At the rev-vdW-DF2 level, AlI3(ads) on Cu(111) shows a shortest adsorbate-to-substrate Al–Cu bond distance of 2.49 Å, a shortest adsorbate-to-substrate I–Cu bond distance of 2.76 Å and a max. Al-I bond length (adsorbate) of 2.98 Å.